Calculations on a slab cut parallel to the (001) plane of Sc2TaNbGe2 (around 15 angstroms thick, outermost scandium swapped out for hafnium) with PBEsol yield a work function φ of 3.17 eV.
With r2SCAN, we obtain for v_{Ca}^{×} in cubic CaY6Se8 (space group Fm-3m, no. 225) (60 atoms per supercell) (remark: doubtful) a DOS within ~0.4 eV of EF of 0.369 states/eV per atom.
Calculations on tetragonal ScTi4Rh5 (space group P4/mmm, no. 123) with LDA (remark: doubtful: it includes the strain energy of another functional's geometry) yield an enthalpy of formation of -0.81 eV/atom.
Calculations on Pb_{In} in orthorhombic Sr5InGe2 (space group Fmmm, no. 69) (1 in every 4 substituted) with r2SCAN yield a cell length a of 11.75 angstrom, a b of 11.75 angstrom, a length of lattice vector c of 16.28 angstrom, an average nearest-neighbor distance at the 8-coordinate dopant site of 3.571 angstrom and a ΔV_atom/V_atom of -0.448 %.
Calculations on tetragonal LaYBi(100) (space group I4/mmm, no. 139) (8.9 Å thick) with vdW-DF-cx (remark: doubtful: it includes the strain energy of another functional's geometry) yield a surface formation energy of 1.16 J/m².
With r2SCAN, we obtain for Cd substituting for Zn (6-fold site) in ScZn2 (space group P63/mmc) (1 in 24) a DOS within ~0.4 eV of EF of 0.753 states/eV per atom.
Calculations on Mo_{V} in tetragonal V4Co5Sb5 (space group I-4, no. 82) (1 in every 8 substituted) with r2SCAN yield a calculated largest gap near EF of 0.844 eV and a calculated HOMO-LUMO energy gap ΔEHL of 0.000 eV.
Calculations on trigonal HfNbCSn(11-20) (space group P-3m1, no. 164) (4.9 Å thick) with HSE06 yield a calculated band gap of 0.00 eV.
Calculations on Bi_{Sn} (site 3 of 3) in tetragonal Ru5Sn7 (space group I4mm, no. 107) (dopant: Bi, 14.3%) with PBEsol (remark: doubtful: the average over energy may be far from the value at the Fermi level itself, and can even change the other way) yield a DOS within ~0.4 eV of EF of 0.707 states/eV per atom.
Calculations on a freestanding sheet of monoclinic SnTeS4 (space group C2/m, no. 12) (2 monolayers) with r2SCAN+D3(BJ) yield a mh* (harmonic average over directions) of 0.521 mₑ.
Calculations on hexagonal MnIr3 (space group P6_3/mmc, no. 194) with PBEsol (remark: not the ground state) yield a DOS within ~0.4 eV of EF of 1.027 states/eV per atom, a spin polarisation near the Fermi level of 38.85 %, a Hill-averaged shear modulus GH of 164.8 GPa, a Hill-averaged Young's modulus of 421.5 GPa, a C11 of 579.8 GPa and a C12 of 174.6 GPa.
Calculations on rhombohedral V3Ru4Zn(11-20) (space group R-3m, no. 166) (4.2 Å thick) with r2SCAN yield a surface formation energy of 2.55 J/m².
With r2SCAN, we obtain for rhombohedral Cd4ZnS4Te(11-20) (space group R3m, no. 160) (6.2 Å thick) a surface formation energy of 0.36 J/m².
Calculations on tetragonal SrCu2Si2(100) (space group I4/mmm, no. 139) (8.3 Å thick) with PET-OMat-S (machine-learned potential) yield a surface formation energy of 0.99 J/m².
Calculations on S_{i}^{×} in hexagonal Sc2ZrS3 (space group P6_3/mmc, no. 194) (36-atom cell, chemical potentials of the pure elements) with PBEsol yield an E_f of 2.00 eV.
Calculations on Ba_{Sr}^{×} in rhombohedral BaSrPdAl (space group R3m, no. 160) (28-atom cell, chemical potentials of the pure elements) with r2SCAN+SOC (remark: doubtful: it includes the strain energy of another functional's geometry) yield an E_f of 0.06 eV.
With HSE06, we obtain for monoclinic Fe3Pt2Ni(100) (space group C2/m, no. 12) (12.8 Å thick) a work function φ of 4.86 eV.
With optB88-vdW, we obtain for Se_{As}^{×} (site 3 of 3) in monoclinic Sc6As5Se (space group C2/m, no. 12) (36 atoms per supercell) a DOS within ~0.4 eV of EF of 0.275 states/eV per atom.
With MS0, we obtain for triclinic SrCa2CuF8 (space group P-1, no. 2) a highest spin moment of any atom of 0.787 Bohr magnetons.
Calculations on Ni_{Cu} in chalcopyrite CuInSe2 (dopant: Ni, 25%) with r2SCAN+rVV10 yield a total magnetic moment per cell of 1.042 Bohr magnetons and a highest spin moment of any atom of 0.889 Bohr magnetons.
With PBEsol, we obtain for the (001) surface of Cr2AgS4 (space group C2/m) (10.5 Å film) a ⟨dNN⟩ of 2.219 angstrom, a separation of the film's two opposite outermost atomic planes of 9.615 angstrom and a shortest interatomic distance d_min of 2.058 angstrom.
With PBEsol, we obtain for monoclinic Ga3Al2As4Sb(010) (space group Cm, no. 8) (8.2 Å thick) an ionization energy of 5.01 eV.
Calculations on the (110) surface of CoNi2Cu2Al5 (space group P4mm) (6.1 Å film) with r2SCAN yield a ⟨dNN⟩ of 2.469 angstrom, a separation of the film's two opposite outermost atomic planes of 4.356 angstrom and a shortest interatomic distance d_min of 2.370 angstrom.
Calculations on tetragonal Sc4NiCu3 (space group P4/mmm, no. 123) with HISS yield a DOS within ~0.4 eV of EF of 0.540 states/eV per atom.